[HSE06 on r2SCAN+rVV10 geometries] perovskite BaZrO3, (110) film at 0% biaxial strain, space group C2/c (remark: not checked against measurements; its symmetry isn't settled): computed band gap = 4.8 eV
[HSE06 on r2SCAN+rVV10 geometries] antipolar Pbca phase of ZrO2 with 6.25% of the cations replaced by Gd, another 3.12% by Si and 1.56% of the O atoms removed for charge compensation, fully relaxed, single Zr29Gd2SiO63 SQS (remark: not checked against measurements; 4f levels left out): computed band gap (counting any defect levels) = 5.4 eV
[DFT (PBEsol)] monoclinic P21/c ZrO2 with 3.12% cation-site Ca doping and 1.56% of O sites vacant for charge compensation, epitaxially strained to the (111) plane of the polar phase at +3% biaxial strain, in its own lowest-energy orientation, single Zr31CaO63 SQS (remark: not checked against measurements): computed band gap (counting any defect levels) = 3.6 eV
[DFT-LDA] layered hexagonal (held flat) Al0.75Sc0.25N with compensating vacancies on 4.17% of the cation sites and compensating vacancies on 4.17% of the N sites, fully relaxed, single Al34Sc12N46 SQS (remark: the same calculation in HSE06 missed its lab check): computed band gap (counting any defect levels) = 1.2 eV
[HSE06 on r2SCAN+rVV10 geometries] 1L-HfSe2 on polar 1L-Ga2Se3 (α-In2Se3 type), 1×1 HfSe2 overlayer on the sixfold side of a 1×1 polar layer strained to match it, polarization directed away from the overlayer (remark: not checked against measurements): computed band gap = 1.2 eV
[HSE06 on r2SCAN+rVV10 geometries] Nb,N-codoped polar orthorhombic ZrO2 (Pca2₁) with Nb on 12.5% of cation sites and N on 6.25% of anion sites, σ = 0, Zr28Nb4O60N4 SQS (one configuration), lowest path found for P reversal of 32 f.u., no constraint on the path: computed band gap (at the transition state) = 4.1 eV
[r2SCAN meta-GGA] Ti-alloyed polar Pca2₁ Hf0.5Zr0.5O2 with Ti on 6.25% of cation sites, (001) thin film under 0% biaxial strain, one quasirandom Hf15Zr15Ti2O64 supercell (remark: not checked against measurements): computed band gap (counting any defect levels) = 3.4 eV
[HSE06 on r2SCAN+rVV10 geometries] polar Pca2₁ phase of ZrO2 with 3.12 cat.% Ba and compensating vacancies on 1.56% of O sites, +1% biaxially strained (001) film, disorder represented by a single Zr31BaO63 SQS, concerted polarization flip along the tetragonal pathway (remark: the tetragonal structure is no minimum here, so the path may pass by others): computed band gap (at the transition state) = 5.3 eV
[HSE06 on r2SCAN+rVV10 geometries] wurtzite GaN with Mg on 8.33% of the cation sites and O on 8.33% of the anion sites, fully relaxed, single Ga44Mg4N44O4 SQS (remark: this method missed its lab check): computed band gap (counting any defect levels) = 3.2 eV
[HSE06 on r2SCAN+rVV10 geometries] P42/nmc tetragonal HfO2, Er on 6.25% of cation sites, compensating O vacancies on 1.56% of O sites, epitaxially strained to the (001) plane of the polar phase at 0% biaxial strain, in its own lowest-energy orientation, single Hf30Er2O63 SQS (remark: not checked against measurements; the tetragonal cell is distorted, and is tetragonal only on average; 4f levels left out): computed band gap (counting any defect levels) = 6.1 eV
[r2SCAN meta-GGA] HfO2 in the polar orthorhombic Pca2_1 structure with Al replacing 6.25% and Ti replacing 3.12% of the cations, charge-balanced by vacancies on 1.56% of the O sites, fully relaxed, single Hf29Al2TiO63 SQS (remark: not checked against measurements): computed band gap (counting any defect levels) = 3.7 eV
[HSE06 on r2SCAN+rVV10 geometries] wurtzite AlN with Mg on 16.7% of the cation sites and Si on 16.7% of the cation sites, (0001) film at -1% biaxial strain, one quasi-random Al32Mg8Si8N48 cell (remark: this method missed its lab check): computed band gap (counting any defect levels) = 4.4 eV
[HSE06 on r2SCAN+rVV10 geometries] polar Pca2₁ phase of Hf0.5Zr0.5O2 with 6.25 cat.% La and compensating vacancies on 1.56% of O sites, uniform cation-plane-crossing switching path through Pbcm (oxygen crosses), (111) film, ε_biax = +2%, one quasirandom Hf15Zr15La2O63 cell: computed band gap (at the transition state) = 5.1 eV
[HSE06 on r2SCAN+rVV10 geometries] wurtzite Al0.75Sc0.25N with 8.33% B on the cation sublattice, σ = 0, Al32Sc12B4N48 SQS (one configuration), lowest path found for P reversal of 48 f.u., no constraint on the path: computed band gap (at the transition state) = 3.8 eV
[HSE06 hybrid DFT] tetragonal (P42/nmc) Hf0.5Zr0.5O2 with Gd on 12.5% of the cation sites, Ti on 6.25% of the cation sites and compensating vacancies on 3.12% of the O sites, stress-free, one quasi-random Hf13Zr13Gd4Ti2O62 cell (remark: not checked against measurements; the tetragonal cell is distorted, and is tetragonal only on average; 4f levels left out): computed band gap (counting any defect levels) = 5.2 eV
[HSE06 on r2SCAN+rVV10 geometries] antipolar Pbca phase of HfO2 with 6.25% of the cations replaced by Al, another 6.25% by Y and 3.12% of the O atoms removed for charge compensation, fully relaxed, single Hf28Al2Y2O62 SQS (remark: not checked against measurements): computed band gap (counting any defect levels) = 5.7 eV
[HSE06 on r2SCAN+rVV10 geometries] wurtzite Al0.75Sc0.25N with 16.7% Y on the cation sublattice, (0001) film, equibiaxial strain -3%, one SQS realization (Al28Sc12Y8N48), lowest unconstrained path found for polarization switching in 48 f.u.: computed band gap (at the transition state) = 3.9 eV
[HSE06 on r2SCAN+rVV10 geometries] Sr4Zr3O10 (P2_1/c) (remark: the Ruddlesden-Popper cell can't hold tilts that may lower it): computed band gap = 5.4 eV
[DFT (PBEsol)] orthorhombic Pca2₁ HfO2, (101) film, -3% epitaxial strain (remark: not checked against measurements): computed band gap = 4.3 eV
[r2SCAN+rVV10] anatase cell of 8 TiO2 units with 1 Y and 1 Ta occupying Ti positions, most stable configuration found, fully relaxed cell, P1 symmetry (remark: not checked against measurements): computed band gap = 2.5 eV
[HSE06 on r2SCAN+rVV10 geometries] wurtzite-structure AlN alloyed with Sc at 25% cation-site occupancy, Sc atoms filling entire columns along c, Al36Sc12N48 cell at zero stress, uniform ferroelectric switching through the h-BN-like structure: computed band gap (at the transition state) = 2.7 eV
[r2SCAN+rVV10] wurtzite GaN with 4.17% La on the cation sublattice, fully relaxed, single Ga46La2N48 SQS (remark: the same calculation in HSE06 missed its lab check): computed band gap (counting any defect levels) = 2.2 eV
[HSE06 on r2SCAN+rVV10 geometries] polar Pca2₁ phase of HfO2 with 3.12 cat.% Mg and compensating vacancies on 1.56% of O sites, (111) film, equibiaxial strain +1%, one SQS realization (Hf31MgO63), lowest unconstrained path found for polarization switching in 32 f.u.: computed band gap (at the transition state) = 5.5 eV
[HSE06 on r2SCAN+rVV10 geometries] Dy-doped antipolar orthorhombic Pbca ZrO2 with 12.5% Dy on the cation sites and 3.12% charge-compensating O vacancies on the O sites, fully relaxed, single Zr28Dy4O62 SQS (remark: not checked against measurements; 4f levels left out): computed band gap (counting any defect levels) = 5.2 eV
[HSE06 hybrid DFT] polar orthorhombic (Pca21) Hf0.5Zr0.5O2 with Ce on 18.8% of the cation sites, stress-free, one quasi-random Hf13Zr13Ce6O64 cell (remark: not checked against measurements): computed band gap (counting any defect levels) = 3.9 eV
[HSE06 on r2SCAN+rVV10 geometries] polar Pca2₁ phase of HfO2 with 3.12 cat.% Ba and compensating vacancies on 1.56% of O sites, (111) film with εxx = εyy = -2% in the film plane, one Hf31BaO63 SQS supercell, homogeneous reversal, former spacer layers carrying the polarization afterwards and former polar layers acting as spacers: computed band gap (at the transition state) = 5.7 eV
[HSE06 on r2SCAN+rVV10 geometries] antipolar Pbca phase of Hf0.5Zr0.5O2 with 3.12% of the cations replaced by Y, another 3.12% by Gd and 1.56% of the O atoms removed for charge compensation, fully relaxed, single Hf15Zr15YGdO63 SQS (remark: not checked against measurements; 4f levels left out): computed band gap (counting any defect levels) = 5.0 eV
[HSE06 on r2SCAN+rVV10 geometries] antipolar Pbca ZrO2 co-doped with 6.25% Al on the cation sublattice and 3.12% F on the anion sublattice, fully relaxed, single Zr30Al2O62F2 SQS (remark: not checked against measurements): computed band gap (counting any defect levels) = 5.3 eV
[HSE06 on r2SCAN+rVV10 geometries] P21/c monoclinic phase of HfO2 with La dopants on 12.5% of cation sites and Ta co-dopants on 12.5%, fully relaxed, single Hf24La4Ta4O64 SQS (remark: not checked against measurements): computed band gap (counting any defect levels) = 4.9 eV
[HSE06 on r2SCAN+rVV10 geometries] antipolar Pbca phase of HfO2 with Lu and Nb substituted on 6.25% and 6.25% of the cation sites, respectively, fully relaxed, single Hf28Lu2Nb2O64 SQS (remark: not checked against measurements): computed band gap (counting any defect levels) = 4.7 eV
[r2SCAN+rVV10] (Y, Ge)-codoped Pbcn HfO2 with 12.5% Y and 6.25% Ge on the cation sublattice and 3.12% compensating vacancies on the O sublattice, fully relaxed, single Hf26Y4Ge2O62 SQS (remark: not checked against measurements): computed band gap (counting any defect levels) = 4.0 eV
[r2SCAN+rVV10] zinc blende Al0.83Sc0.17N with compensating vacancies on 2.08% of the cation sites and compensating vacancies on 2.08% of the N sites, stress-free, one quasi-random Al39Sc8N47 cell (remark: the same calculation in HSE06 missed its lab check): computed band gap (counting any defect levels) = 0.9 eV